Task: estimate the r2SCAN+rVV10 result for the reaction NH2(g) + H* → NH3(g) (abstraction by a radical) at a surface In atom on InN(0001) with adsorbed H (3/4 ML H, 1.30 nm² supercell) (remark: this method missed its lab check on barriers; no saddle was found).
Answer: activation energy from the start of the reaction path 0.00 eV